1. KSrRhF6 (#149), +1.5% biaxial strain in the (11-20) plane: SevenNet-l3i5 (machine-learned potential) energy relative to the unstrained cell 1.352 meV/atom, mean in-plane stress, positive in tension 0.833 GPa
2. Ba2TaSnO6 (#123), +1.5% uniaxial strain along [110], other dimensions held: MACE-MPA-0 (machine-learned potential) energy relative to the unstrained cell 2.200 meV/atom, uniaxial stress, positive in tension 3.084 GPa
3. Sn2Ge4SiC (#42), +2.4% uniaxial strain along [001], other dimensions held: SevenNet-0 (machine-learned potential) (remark: doubtful: it relaxed to a cell whose proportions differ from the given one's by over 8%) energy relative to the unstrained cell 2.885 meV/atom, uniaxial stress, positive in tension 1.670 GPa
4. In4P3Sb (Amm2), +1.5% biaxial strain in the (100) plane: GFN1-xTB (tight binding) energy relative to the unstrained cell 3.788 meV/atom, mean in-plane stress, positive in tension 1.432 GPa
5. CuAu-ordered In0.5Ga0.5P, +1% uniaxial strain along [001]: MACE-MPA-0 (machine-learned potential) energy relative to the unstrained cell 0.495 meV/atom, uniaxial stress, positive in tension 0.667 GPa
6. Ba3Au2Zn2As4 (#164), -1.5% uniaxial strain along [1-100]: r²SCAN+D4 energy relative to the unstrained cell 1.545 meV/atom, uniaxial stress, positive in tension -1.391 GPa
7. K2NaInI4 (P2/m), -0.75% uniaxial strain along [010]: mBEEF energy relative to the unstrained cell 0.126 meV/atom, uniaxial stress, positive in tension -0.098 GPa
8. Al3P2As (#119), +1% biaxial strain in the (001) plane: LDA energy relative to the unstrained cell 1.585 meV/atom, mean in-plane stress, positive in tension 1.194 GPa
9. molybdenum diphosphide (#36), -1% uniaxial strain along [100]: PET-OMat-S (machine-learned potential) energy relative to the unstrained cell 0.947 meV/atom, uniaxial stress, positive in tension -2.102 GPa
10. GaAl2BP4 (#160), +1.2% biaxial strain in the (0001) plane: PBEsol energy relative to the unstrained cell 3.137 meV/atom, mean in-plane stress, positive in tension 2.273 GPa
11. corundum-type vanadium sesquioxide (#167), +2.4% uniaxial strain along [0001]: SevenNet-0 (machine-learned potential) energy relative to the unstrained cell 2.258 meV/atom, uniaxial stress, positive in tension 2.827 GPa
12. RbLiCl2 (P4/nmm), +2.4% uniaxial strain along [001]: PBEsol energy relative to the unstrained cell 1.423 meV/atom, uniaxial stress, positive in tension 0.816 GPa
13. YMoO3 (#62), +2.4% uniaxial strain along [001]: CHGNet 0.3.0 (machine-learned potential) (remark: not the ground state) energy relative to the unstrained cell 2.052 meV/atom, uniaxial stress, positive in tension 2.160 GPa
14. LiSmS2 (R-3m), +1.12% shear strain between [0001] and [11-20]: SevenNet-0 (machine-learned potential) energy relative to the unstrained cell 0.095 meV/atom, shear stress 0.131 GPa
15. PdNi2Ge4 (#166), +1.5% biaxial strain in the (0001) plane: PET-OMat-S (machine-learned potential) energy relative to the unstrained cell 4.698 meV/atom, mean in-plane stress, positive in tension 3.093 GPa
16. ordered RbAgSe0.5Te0.5 (#187), -1% biaxial strain in the (10-10) plane: PBEsol energy relative to the unstrained cell 0.923 meV/atom, mean in-plane stress, positive in tension -0.491 GPa
17. Sc2InAl2N5 (C2/m), -1% biaxial strain in the (001) plane: PBEsol energy relative to the unstrained cell 2.858 meV/atom, mean in-plane stress, positive in tension -4.520 GPa
18. Mg2CdZnTe4 (Pmm2), +2.25% shear strain between [010] and [100]: PBEsol energy relative to the unstrained cell 0.435 meV/atom, shear stress 0.193 GPa
19. cadmium metastannate (#11), -1.5% uniaxial strain along [010]: r²SCAN-L energy relative to the unstrained cell 2.000 meV/atom, uniaxial stress, positive in tension -2.595 GPa
20. SrZnOTe (P63mc), +1.5% biaxial strain in the (10-10) plane: MACE-MPA-0 (machine-learned potential) energy relative to the unstrained cell 2.429 meV/atom, mean in-plane stress, positive in tension 1.049 GPa
21. Ge5Si2C (#156), +1.5% uniaxial strain along [11-20], other dimensions held: SevenNet-0 (machine-learned potential) energy relative to the unstrained cell 1.191 meV/atom, uniaxial stress, positive in tension 1.324 GPa
22. Zr2CuAs4 (P-4m2), +0.75% biaxial strain in the (001) plane: MACE-MPA-0 (machine-learned potential) energy relative to the unstrained cell 1.087 meV/atom, mean in-plane stress, positive in tension 1.225 GPa
23. Rb3TlCl4 (#139), +1.5% biaxial strain in the (100) plane: rev-vdW-DF2 energy relative to the unstrained cell 2.266 meV/atom, mean in-plane stress, positive in tension 0.652 GPa
24. ordered Ba0.5Sr0.5SnN2 (#82), -1% uniaxial strain along [110]: PBEsol energy relative to the unstrained cell 0.156 meV/atom, uniaxial stress, positive in tension -0.286 GPa